Computed values

DFT-r2SCAN run on InCuSr (space group C2/m) finished: elastic constant C11 = 52.6 GPa, elastic constant C12 = 42.2 GPa, elastic constant C13 = 18.6 GPa, elastic constant C22 = 68.6 GPa, elastic constant C23 = 23.6 GPa, elastic constant C33 = 54.5 GPa
r2SCAN+rVV10 run on Sn2CuAgTe4 (space group Fmm2) finished: elastic constant C44 = 19.6 GPa, elastic constant C55 = 16.3 GPa, elastic constant C66 = 13.8 GPa
DFT-r2SCAN run on Cu2SmLiP2 (space group P-3m1) finished: elastic constant C11 = 231 GPa, elastic constant C12 = 56.3 GPa, elastic constant C13 = 44.1 GPa, elastic constant C33 = 147 GPa, elastic constant C44 = 52.7 GPa, elastic constant C14 = -30.5 GPa
DFT-r2SCAN run on ErSeO3F (space group P21/c) finished: elastic constant C46 = -4.0 GPa